{"formula": "ordered Bi2Te2.5Se0.5", "sg": "R3m, #160", "xc": "GFN1-xTB (tight binding)", "remark": "doubtful: the cell and its end members may not have kept one structure", "energy of mixing from Bi2Te3 and Bi2Se3 in the R-3m structure [meV/atom]": 1.432}